Computed values

Q: What does DFT (LDA) give for SnGeSe2 (space group Pmc21) (-4.5% uniaxial strain along [100])?
A: The volume is 23 A^3/atom.